Simulation summary

| Crystal | Symmetry | System | Theory | Density of states within about 0.4 eV of the Fermi energy [states/eV per atom] |
|---|---|---|---|---|
| Ta5Cu4Ge4 | P-1 | Zr substituting for Ta (11-fold site), 1 in 10 | r2SCAN+SOC | 0.294 |